First-principles data

When YAlH6 [R-3m] is calculated with DFT-r2SCAN, the net magnetic moment μ is 0.0 Bohr magnetons per atom.
When Ga8In7SbP16 [No. 121] is calculated with r²SCANh, the computed E_gap with SO coupling is 0.57 eV, the density ρ is 4.45 g/cm3 and the ΔE vs. competing phases is 94 meV atom⁻¹.
When interstitial H in Be2PoTe [I-42d] is calculated with r²SCAN, against HSE06's band edges, the donor depth below Ec is 1.83 eV, the deepest defect transition level, from the nearer of the VBM and CBM is 0.54 eV, the acceptor ionization energy ΔEA from the valence band edge is 0.54 eV and the formation energy of H_i⁺ at the VBM is 1.63 eV.
We ran HSE06+D3 on CaHg2Cd2O5HCl [No. 186] and found that its formation energy per atom is -1.2 eV per atom.
When the (100) surface of SbAsO5 [C2] is calculated with HSE06, as a correction to r²SCAN+rVV10, the IP_HSE06 is 8.78 eV.
We ran DFT-r2SCAN on Fe5GeB2 [No. 140] and found that its max. atomic moment is 2.63 μB, its magnetization is 1.65 T, its absolute value of the spin polarization at EF is 44 % and its energetic preference for ferromagnetism over the lowest-lying alternative ordering is 23 meV per magnetic atom.
We ran DFT-r2SCAN on AgCa3Si3 [No. 12] and found that its formation energy per atom is -0.5 eV per atom.
We ran DFT-r2SCAN on Nb3C2S2 [No. 164] and found that its computed electronic band gap is 0.0 eV.
When As4S3 [No. 160] is calculated with QSGW with the vertex, the quasiparticle band gap from QSGW including vertex corrections is 3.22 eV and the minimum vertical gap Eg,dir at the vertex-corrected QSGW level is 3.64 eV.
We ran DFT-HSE06 on ErP5O14 [Pnma] (remark: 4f levels left out) and found that its computed electronic band gap is 7.7 eV.
We ran the study of doping limits (r²SCAN+rVV10, against HSE06's band edges) on BeZnSe2 [No. 115] and found that its EF − EV at the p-type doping limit is -0.58 eV and its depth of the n-type pinning level below the bottom of the conduction band is 1.04 eV.
When a hydrogen interstitial defect in AlInO3 [No. 161] is calculated with the study of a defect in DD-RSH-CAM (with r²SCAN's lattice and size correction), the depth of the hydrogen interstitial donor level below the conduction band edge, from DD-RSH-CAM is 0.24 eV, the defect acceptor level above the VBM (DD-RSH-CAM) is 5.32 eV, the deepest defect level from the nearest band edge (DD-RSH-CAM) is 0.24 eV and the H⁺ interstitial formation energy for EF at the top of the valence band (DD-RSH-CAM, chemical potential set by H2 gas) is -2.72 eV.
When a neutral N vacancy in Zr5N6 [C2/m] (N-rich) is calculated with DFT-r2SCAN, the defect formation enthalpy ΔHf is 3.7 eV.
Experiment gives InCuSe2 (I-42d) a formation enthalpy of -200 kJ/mol. When InCuSe2 [No. 55] is calculated with r²SCAN+rVV10, the formation energy per atom is -0.4 eV per atom.
We ran DFT-r2SCAN on LuOI [No. 129] and found that its density ρ is 7.46 g/cm3, its ΔE vs. competing phases is 8 meV atom⁻¹ and its cohesive energy (E_coh) is 5.72 eV per atom.
We ran DFT-r2SCAN on the (031) face of VPaO5 [No. 57] and found that its surface energy is 0.7 J m-2.
We ran derived from HSE06, and from the study of self-trapping (r²SCAN+rVV10, with the carrier's self-interaction removed), with any spin-orbit correction on In2LiK5NHS5 [No. 9] and found that its computed separation of the self-trapped hole level from the CBM (any SOC correction included in the gap) is 1.57 eV.
We ran DFT-r2SCAN on the (321) face of A15 PtMo3 [No. 223] and found that its vacuum work function is 4.3 eV.
When TiBaN2 [No. 129] is calculated with DFT-HSE06, the computed direct gap Eg^dir is 1.97 eV and the computed E_gap with SO coupling is 1.71 eV.
We ran DFT-r2SCAN on the (211) face of Rb2TiO4H2 [No. 15] and found that its surface energy is 0.3 J m-2.
We ran r²SCAN+rVV10 on PuCl5 [No. 15] and found that its G is 8 GPa and its E-modulus is 20 GPa.
When NiNbP [No. 62] is calculated with DFT-r2SCAN, the net magnetic moment μ is 0.0 Bohr magnetons per atom.
When ordered In0.5Ga0.5As [No. 112] is calculated with r²SCAN+rVV10, the formation energy per atom is -0.4 eV per atom.
When ZnGaSnSb3 [Imm2] is calculated with r²SCAN+rVV10, the Wulff shape elongation is 1.03, the ECS flatness is 1.01, the Wulff area ratio A_{hkl}/A_total for the dominant form is 25 %, the average surface energy of the equilibrium crystal shape is 0.65 J m-2, the ΔEf (5 nm particle) is 0.060 eV per atom and the sphericity of the Wulff shape is 0.97.
We ran DFT-r2SCAN on the (10-14) surface of Mg2PtCu3 [R-3m] and found that its surface energy is 1.6 J m-2.
We ran G₀W₀@r²SCAN on Ta2Ba4K3Cs3O12 [No. 22] and found that its bandgap calculated with G0W0 is 4.83 eV.
We ran r²SCAN+rVV10 on Ba2Ge2BN [No. 11] and found that its net magnetic moment μ is 0.0 Bohr magnetons per atom.
When Cu2TlSiSe4 [No. 121] is calculated with r²SCAN+rVV10, the K0 is 49 GPa.
When the (10-10) surface of Zr5InBi3 [P63/mcm] is calculated with DFT-r2SCAN, the vacuum work function is 4.1 eV.
We ran r²SCAN+rVV10 on Cd4Te2SeS [No. 6] and found that its V/N is 30 Å³ per atom.
We ran DFT-r2SCAN on ScBO [No. 164] and found that its density ρ is 3.22 g/cm3, its cohesive energy (E_coh) is 6.48 eV per atom and its density of states at the Fermi energy is 0.093 per eV per atom.
When CuMn2AlO6 [Ibca] is calculated with r²SCAN+U, the computed direct gap Eg^dir is 0.69 eV.